Calculations on TaTi₂Mo₃ in #123 with PET-MAD-S 1.6 (machine-learned potential) yield a lowest optical phonon at the zone centre (negative if imaginary) of 71.86 cm⁻¹.
Calculations on YScGa₂ in #38 with SevenNet-0 (machine-learned potential) yield a lowest optical phonon at the zone centre (negative if imaginary) of 87.19 cm⁻¹.
With DFT-PBEsol, we obtain for Co2Fe3 in C2/m (+2.4% biaxial strain in the (001) plane) a volume of 11.3 Å³ per atom.
Calculations on Ge₂GaSbSe₅ in #160 with r²SCAN+rVV10 yield a formation energy of -0.28 eV per atom.
Calculations on TiAl in Pnma with DFT (r2SCAN) yield a density of states within about 0.4 eV of the Fermi level of 0.621 states/eV per atom.
With DFT (LDA), we obtain for Zn₃Se₂Te in #156 a hole mass (harmonic mean over directions) of 0.161 m_e.
Calculations on CoWP₂ in #194 with DFT (LDA) yield a volume of 12.7 Å³ per atom.
Calculations on K₂AcLaTe₄ in #10 with r²SCAN+D3(BJ) yield a lowest optical phonon at the zone centre (negative if imaginary) of 41.74 cm⁻¹, a mean electronic relative permittivity of 5.446 and a long-wavelength refractive index (mean over directions) of 2.334.
Calculations on GaB₃N₂Sb₂ in #44 with rev-vdW-DF2 yield a density of states within about 0.2 eV of the Fermi level of 0.212 states/eV per atom.
With DFT-PBEsol, we obtain for CsMgAuSeS in #12 a formation energy of -1.01 eV per atom.
Calculations on TaNbCu3Al3 in P4mm (-1.5% biaxial strain in the (001) plane) with mBEEF yield a density of states within about 0.2 eV of the Fermi level of 0.493 states/eV per atom.
Calculations on Li₂Ag₂TiS₄ in #121 with PBEsol+SOC yield a calculated band gap of 1.53 eV.
Calculations on K₂CdSnS₄ in #121 ((110)-plane biaxial strain: +1%) with DFT (r2SCAN) yield a static dielectric constant of 8.6.
With HSE06+BSE, we obtain for CsHF in #12 a binding energy of the lowest direct exciton of 1.327 eV, an energy of the lowest bright exciton of 6.035 eV and a refractive index at 589 nm with excitons of 1.609.
With PET-OMat-S (machine-learned potential), we obtain for In2Al3P2Sb3 in R3m (remark: without LO-TO splitting) a highest zone-center phonon of 417 cm⁻¹.
Calculations on InGaAl₂P₂Sb₂ in #3 with r²SCANh yield a volume of 25.7 Å³ per atom.